Calculated properties

amorphous 74SnO2-26HfO2 (mol%) | r2SCAN+rVV10 (remark: a learned potential made the glass) | mean Born effective charge (BEC) on hafnium atoms 4.96 e | mean Born effective charge (BEC) on oxygen atoms -2.19 e | mean Born effective charge (BEC) on tin atoms 4.17 e
amorphous 42.9Al2O3-31.4SiO2-25.7TiO2 (mol%) | r2SCAN+rVV10 (remark: a learned potential made the glass) | mean Born effective charge (BEC) on aluminum atoms 2.89 e | mean Born effective charge (BEC) on oxygen atoms -1.88 e | mean Born effective charge (BEC) on silicon atoms 3.32 e | mean Born effective charge (BEC) on titanium atoms 4.20 e
amorphous 72.6TiO2-27.4Nb2O5 (mol%) | r2SCAN+rVV10 (remark: a learned potential made the glass) | mean Born effective charge (BEC) on niobium atoms 6.44 e | mean Born effective charge (BEC) on oxygen atoms -2.60 e | mean Born effective charge (BEC) on titanium atoms 5.29 e
amorphous 37Y2O3-46.6HfO2-16.4TiO2 (mol%) | r2SCAN+rVV10 (remark: a learned potential made the glass) | mean Born effective charge (BEC) on hafnium atoms 4.86 e | mean Born effective charge (BEC) on oxygen atoms -2.48 e | mean Born effective charge (BEC) on titanium atoms 4.57 e | mean Born effective charge (BEC) on yttrium atoms 3.84 e
amorphous 71.9SnO2-24SiO2-4.2In2O3 (mol%) | r2SCAN+rVV10 (remark: a learned potential made the glass) | mean Born effective charge (BEC) on indium atoms 3.31 e | mean Born effective charge (BEC) on oxygen atoms -1.94 e | mean Born effective charge (BEC) on silicon atoms 3.41 e | mean Born effective charge (BEC) on tin atoms 4.01 e
amorphous 82.4HfO2-17.6Nb2O5 (mol%) | r2SCAN+rVV10 (remark: a learned potential made the glass) | mean Born effective charge (BEC) on hafnium atoms 5.17 e | mean Born effective charge (BEC) on niobium atoms 5.88 e | mean Born effective charge (BEC) on oxygen atoms -2.50 e
amorphous 71SnO2-29MgO (mol%) | r2SCAN+rVV10 (remark: a learned potential made the glass) | mean Born effective charge (BEC) on magnesium atoms 2.14 e | mean Born effective charge (BEC) on oxygen atoms -2.02 e | mean Born effective charge (BEC) on tin atoms 4.00 e
amorphous Ge10Te10Se80 | r2SCAN+rVV10 (remark: a learned potential made the glass) | mean Born effective charge (BEC) on germanium atoms 2.46 e | mean Born effective charge (BEC) on selenium atoms -0.39 e | mean Born effective charge (BEC) on tellurium atoms 0.76 e
amorphous Al0.53Mg0.47O1.137N0.086 | r2SCAN+rVV10 (remark: a learned potential made the glass) | mean Born effective charge (BEC) on aluminum atoms 2.56 e | mean Born effective charge (BEC) on magnesium atoms 1.97 e | mean Born effective charge (BEC) on nitrogen atoms -2.11 e | mean Born effective charge (BEC) on oxygen atoms -1.86 e
amorphous Si0.9B0.1O0.466N0.99 | r2SCAN+rVV10 (remark: a learned potential made the glass) | mean Born effective charge (BEC) on boron atoms 2.10 e | mean Born effective charge (BEC) on nitrogen atoms -2.29 e | mean Born effective charge (BEC) on oxygen atoms -1.91 e | mean Born effective charge (BEC) on silicon atoms 3.27 e
amorphous 41.8In2O3-42.6HfO2-15.6SnO2 (mol%) | r2SCAN+rVV10 (remark: a learned potential made the glass) | mean Born effective charge (BEC) on hafnium atoms 4.86 e | mean Born effective charge (BEC) on indium atoms 3.35 e | mean Born effective charge (BEC) on oxygen atoms -2.27 e | mean Born effective charge (BEC) on tin atoms 4.04 e
amorphous As14Se59Te27 | r2SCAN+rVV10 (remark: a learned potential made the glass) | mean Born effective charge (BEC) on arsenic atoms 1.75 e | mean Born effective charge (BEC) on selenium atoms -0.84 e | mean Born effective charge (BEC) on tellurium atoms 0.95 e
amorphous Al61Zr39 oxide | r2SCAN+rVV10 (remark: a learned potential made the glass) | mean Born effective charge (BEC) on aluminum atoms 2.94 e | mean Born effective charge (BEC) on oxygen atoms -2.16 e | mean Born effective charge (BEC) on zirconium atoms 4.80 e
amorphous Ge30Sb21Se26S23 | r2SCAN+rVV10 (remark: a learned potential made the glass) | mean Born effective charge (BEC) on germanium atoms 2.13 e | mean Born effective charge (BEC) on sulfur atoms -2.18 e | mean Born effective charge (BEC) on antimony atoms 1.72 e | mean Born effective charge (BEC) on selenium atoms -1.96 e
amorphous As50In10Ge8Se32 | r2SCAN+rVV10 (remark: a learned potential made the glass) | mean Born effective charge (BEC) on arsenic atoms 0.22 e | mean Born effective charge (BEC) on germanium atoms 2.14 e | mean Born effective charge (BEC) on indium atoms 3.11 e | mean Born effective charge (BEC) on selenium atoms -1.83 e
amorphous B46N16H38 (ρ = 1.966 g/cm³) | r2SCAN+rVV10 (remark: a learned potential made the glass) | mean Born effective charge (BEC) on boron atoms 0.67 e | mean Born effective charge (BEC) on hydrogen atoms -0.02 e | mean Born effective charge (BEC) on nitrogen atoms -1.87 e